First-principles data

Si(100)-(2×1), with one H on each dimer atom, after adding 5.1 HF per nm², one impact of a neutral 25 eV Ar atom, incident along the normal, on a line that passes 1.55 Å from F 0.4 Å above the top and 1.44 Å from Si 0.5 Å below the top, slab at 0 K, depths below the host's highest atom, negative above it
functional: r2SCAN molecular dynamics
remark: one trajectory, not a mean
projectile kinetic energy E<sub>k</sub> at time 1.2 fs: 25.02 eV
projectile kinetic energy E<sub>k</sub> at time 7.1 fs: 24.89 eV
projectile kinetic energy E<sub>k</sub> at time 13 fs: 23.88 eV
projectile kinetic energy E<sub>k</sub> at time 19 fs: 20.82 eV
projectile kinetic energy E<sub>k</sub> at time 21.5 fs: 19.49 eV
projectile kinetic energy E<sub>k</sub> at time 25.4 fs: 18.10 eV

clean (-111) surface of monoclinic HfO<sub>2</sub>, one impact of a neutral 5 eV Cl atom, incident along the normal, on a line that passes 0.80 Å from O 1.2 Å below the top and 1.59 Å from Hf 1.2 Å below the top, slab at 0 K, depths below the host's highest atom, negative above it
functional: r2SCAN molecular dynamics
remark: the total energy wasn't well conserved; one trajectory, not a mean
projectile kinetic energy E<sub>k</sub> at time 1.3 fs: 5.16 eV
projectile kinetic energy E<sub>k</sub> at time 13.1 fs: 5.34 eV
projectile kinetic energy E<sub>k</sub> at time 24.7 fs: 5.58 eV
projectile kinetic energy E<sub>k</sub> at time 36.2 fs: 5.15 eV
projectile kinetic energy E<sub>k</sub> at time 52.1 fs: 1.64 eV
projectile kinetic energy E<sub>k</sub> at time 59.9 fs: 0.31 eV

rearranged form of amorphous Si3N4 with NH2 and NH, one impact of a neutral 25 eV He atom, incident along the normal, aimed at a point 0.1 Å from the highest Si atom, on a line that passes 0.60 Å from H 0.7 Å above the top and 0.66 Å from N at the top, slab at 0 K, depths below the host's highest atom, negative above it
functional: r2SCAN molecular dynamics
remark: one trajectory, not a mean; a learned potential made the glass
projectile kinetic energy E<sub>k</sub> at time 10.8 fs: 12.59 eV
projectile kinetic energy E<sub>k</sub> at time 13.3 fs: 15.07 eV
projectile kinetic energy E<sub>k</sub> at time 23.3 fs: 15.14 eV
projectile kinetic energy E<sub>k</sub> at time 32.9 fs: 15.17 eV
projectile kinetic energy E<sub>k</sub> at time 44.9 fs: 15.21 eV
projectile kinetic energy E<sub>k</sub> at time 54.5 fs: 15.22 eV